First-principles data

1. ceria (CeO2), Bi-on-Ce substitution: r2SCAN with HSE06 band edges (remark: a further charge may be stable; this method missed its lab check) highest stable charge 1 e, lowest stable charge -1 e
2. monoclinic ordered In₀.₁₂₅Al₀.₈₇₅N (No. 8), point defect Auᵢ, chemically ordered alloy: r2SCAN with HSE06 band edges (remark: a lower state may be missing; a further charge may be stable) highest stable charge 1 e, lowest stable charge 0.00 e
3. tetragonal ordered In₀.₅Al₀.₅P (No. 115), point defect Naᵢ: DD-RSH-CAM (remark: a lower state may be missing; this method missed its lab check) highest stable charge 1 e, lowest stable charge 0.00 e
4. tetragonal ordered Ga₀.₅Al₀.₅Sb (No. 115), point defect Cd_Ga, chemically ordered alloy: HSE06 (remark: not checked against measurements) highest stable charge 0.00 e, lowest stable charge -1 e
5. InAl3As4 (P-43m), interstitial Ar, an ordered alloy: r2SCAN with HSE06 band edges (remark: the carriers may be the host's own; a lower state may be missing; a charge may not be stable) highest stable charge 2 e, lowest stable charge 0.00 e
6. rhombohedral BaTiO₃, point defect Mn_Ti: r2SCAN with HSE06 band edges (remark: a further charge may be stable; this method missed its lab check) highest stable charge 3 e, lowest stable charge -2 e
7. cubic ordered Mg₀.₂₅Zn₀.₇₅Se (No. 215), point defect La_Zn, chemically ordered alloy: DD-RSH-CAM (remark: this method missed its lab check) highest stable charge 1 e, lowest stable charge 0.00 e
8. rhombohedral Bi2Se3 (R-3m), Au on Bi's site: r2SCAN+rVV10 with HSE06 band edges (remark: a charge may not be stable; this method missed its lab check) highest stable charge 2 e